First-principles data

Compound & Symmetry & Method & 5 nm particle formation energy from slabs optimized with a machine learning potential rather than DFT [eV atom⁻¹] \\
\hline
Ba8Nb7O24 & P3m1 & r²SCAN, with faces that a learned potential relaxed and DFT didn't & -3.028 \\
Sr$_2$ZnO$_3$ & C2/c, No. 15 & r²SCAN, with faces that a learned potential relaxed and DFT didn't & -2.413 \\